First-principles data

compound; symmetry; case; functional; remark; result
Cr23C6-type Fe23B6; Fm-3m; O substituting for B, 1 in 6; PBEsol; -; "spin polarization near the Fermi level -14.91 %; total magnetic moment per cell 50.05 Bohr magnetons; maximum local spin moment 2.554 Bohr magnetons"
Al5As4Sb; Cm; neutral As vacancy (site 4 of 4), 50-atom cell; PBEsol; doubtful: the moment doesn't fit the electron count, so bands are partly filled on this k-mesh; "calculated largest gap near EF 0.222 eV; calculated energy separation between the highest filled and lowest empty states 0.000 eV"
Ta3Nb2N5; P-6m2; C substituting for N (next to 6 Nb), 6.67% C; r2SCAN+rVV10; -; density of states N(E) averaged over approximately EF ± 0.4 eV 0.203 states/eV per atom
tetragonal AgPd4Ca5; No. 123; -; r2SCAN; -; cell volume per atom 22.2 Å3/atom
monoclinic Zn3SSe2; No. 8; Se-site Te (site 1 of 4), sublattice concentration 1/12; MACE-MPA-0 (machine-learned potential); -; energy of substitution 0.74 eV
TlSe-type In0.5Ga0.5Te; No. 140; In-site Au, 12.5% Au doping; B3PW91; -; "calculated largest gap near EF 0.559 eV; calculated energy separation between the highest filled and lowest empty states 0.559 eV"
LaCoAl; Pbcm; -; r2SCAN-L; -; density of states N(E) averaged over approximately EF ± 0.4 eV 0.751 states/eV per atom
Zn6S3SeTe2; Cm; neutral S vacancy (site 1 of 3), 24-atom cell, from the pure elements; WC; doubtful: it includes the strain energy of another functional's geometry; formation enthalpy 3.58 eV
MgScCu2Ga2; P-3m1; (11-20) surface, 8.5 Å film; PBEsol; -; density of states N(E) averaged over approximately EF ± 0.2 eV 0.502 states/eV per atom
hexagonal NiRu3; No. 187; Ni-site Au, sublattice concentration 1/9; SevenNet-l3i5 (machine-learned potential); -; energy of substitution 0.33 eV
cubic AlCu2Ti; No. 225; Al-site Ni, sublattice concentration 1/8; EV93; -; density of states N(E) averaged over approximately EF ± 0.4 eV 0.424 states/eV per atom
MgHgSe2; Cm; (010) surface, 4.3 Å film; HSE06; -; VBM depth below vacuum 6.44 eV
Mg4Au3In; R-3m; (10-10) surface, 4.1 Å film; PBEsol; -; density of states N(E) averaged over approximately EF ± 0.2 eV 0.493 states/eV per atom
orthorhombic Co6Ir6WMoTa2; No. 44; -; vdW-DF-cx; doubtful: it includes the strain energy of another functional's geometry; excess enthalpy over a mechanical mixture of Amm2 TaWIr3Co3 and Amm2 TaMoIr3Co3 -1.930 meV per atom
(010)-oriented orthorhombic Al3CuCoRh surface; No. 38; slab thickness = 6.2 Å; MS-B86bl; -; density of states N(E) averaged over approximately EF ± 0.2 eV 0.385 states/eV per atom
tetragonal Ni3PtSr2Ge4; No. 115; neutral interstitial Sr, supercell size: 30 atoms, reference: pure elements; MACE-MPA-0 (machine-learned potential); -; formation enthalpy 3.32 eV
tetragonal Al6CuRu7; No. 123; -; PET-OMat-S (machine-learned potential); -; B0 196 GPa
scheelite-type strontium molybdate; No. 88; Mo-site Y, 25% Y doping; HSE06; -; "c-axis lattice parameter 12.01 Å; average distance from the dopant site to its 4 nearest neighbors 2.161 Å; relative change in mean atomic volume 4.348 %"
Ir3FeRu; -; slab model of the (001) surface, ~10 Å thick, indexed on the ordered crystal's axes; vdW-DF-C09; -; work function 5.27 eV
Cu2AuLa; -; slab model of the (11-20) surface, ~9 Å thick, indexed on the ordered crystal's axes, outermost Au replaced by Zn; HSE06; doubtful: this k-mesh is coarse for a metal; work function 3.50 eV
Cs5CuBi2; R-3m; (11-20) surface, 9.7 Å film; r2SCAN; -; calculated VBM–CBM gap 0.23 eV
Au2Cu; Pnma; (001) surface, 8.3 Å film; SevenNet-l3i5 (machine-learned potential); -; surface energy per unit area 1.15 J m-2
monoclinic Pt3HfS3Se5; No. 8; neutral Pt vacancy (site 2 of 3), supercell size: 24 atoms, reference: pure elements; r2SCAN+D3(BJ); -; formation enthalpy 3.78 eV
tetragonal MnSr2Te2F2; No. 115; neutral Sr-on-Mn antisite defect, 28-atom simulation cell; mBEEF; -; "total magnetic moment per cell 5 Bohr magnetons; maximum local spin moment 4.363 Bohr magnetons"